DFT results

DFT-LDA gives Fe2P-type Pt2Ge an average volume per atom of 14.9 Å³/atom.